DFT results

| crystal | case | functional | remark | mean Born effective charge of Ba along a [e] | mean Born effective charge of Ba along b [e] | mean Born effective charge of Ba along c [e] | mean Born effective charge of Ti along a [e] | mean Born effective charge of Ti along b [e] | mean Born effective charge of Ti along c [e] |
|---|---|---|---|---|---|---|---|---|---|
| perovskite BaTiO3 with 1 W substituting for Ti and 1 Ba vacancy per 8 formula units | zero-stress geometry in R3m, lowest-energy atomic arrangement found, axes chosen so that a_pc ≤ b_pc ≤ c_pc | PBEsol on r²SCAN+rVV10 geometries | not checked against measurements | 2.79 | 2.79 | 2.79 | 6.30 | 6.30 | 6.30 |